DFT results

When the aqueous reaction HBr + Si(OH)3(OAl(OH)2(H2O)) → Si(OH)4 + AlBr(OH)2(H2O) (undissociated molecules at 1 mol/L in pure water, no explicit solvent) is calculated with DLPNO-CCSD(T)/CBS//B3LYP-D4 plus ωB97M-V/SMD solvation (remark: checked against only a few measurements), the Gibbs energy of reaction at 25 °C is -19.5 kJ/mol.

When an α-PbO2-type TiO2 supercell (8 formula units) containing 2 Y_Ti and 2 Cl_O substitutional defects (lowest-energy config. found, stress = 0, SG P-1) is calculated with HSE06 on r²SCAN+rVV10 geometries (remark: not checked against measurements; the α-PbO2-type cell is probably only metastable; the α-PbO2-type cell is partly reconstructed; the α-PbO2-type cell's phonons weren't tested), the calculated band gap is 4.37 eV.

When an H atom (neighbours Zn at 1.66 Å (which has 3 O), Zn at 1.66 Å (3 O); nearest O at 2.66 and 2.76 Å) at an O vacancy holding one H (charge -1; as H on metal; the missing O was bonded to 1 In and 3 Zn; nearest metals In at 1.6 Å, In at 1.8 Å, Zn at 2.0 Å, Zn at 3.6 Å and In at 3.9 Å) in amorphous InGaZnO4 cooled from the melt at 270 K/ps is calculated with HSE06 on r²SCAN geometries (remark: such values missed their lab check, which had only other elements; a learned potential made the glass; metals trap two of the electrons, and in HSE06 such forms are almost never as stable as charge +1; includes a lasting rearrangement of the glass), the quadrupole coupling C_Q of ²H is 0.068 MHz and the field-gradient asymmetry η is 0.48.

When the PF3⁺ + Ru(CO) + 2e⁻ fragmentation channel of gas-phase Ru(CO)(PF3) under electron impact is calculated with B2GP-PLYP-D3(BJ)//ωB97X-D3(BJ) (remark: not checked against measurements; a ground state's spin is unsure), the thermochemical threshold energy at 0 K is 13.25 eV.